First-principles data

Task: estimate the DFT (PBEsol) result for MoZn₃ (P6₃/mmc, #194).
Answer: calculated band gap 0.00 eV